Formula & System & Functional & Remark & Square root of the second central moment of the full EPR spectrum due to In, Ga and H hyperfine interactions [mT] & Square root of the second central moment of the full EPR spectrum due to In, Ga and H hyperfine interactions without the nucleus contributing most [mT] & Participation ratio P of the spin distribution (~170-atom cell, whole cell = 1) \\
\hline
amorphous InGaZnO4 of low density (5.53 g/cm³) & interstitial H (charge 0; as H on metal; nearest metals Zn at 1.8 Å, In at 2.2 Å, In at 3.0 Å, Zn at 3.1 Å and Zn at 3.3 Å) & LAK on r²SCAN geometries & not checked against measurements; a learned potential made the glass; the structure isn't a minimum in HSE06; this form is never the stable one in HSE06 & 23.9 & 18.7 & 0.027 \\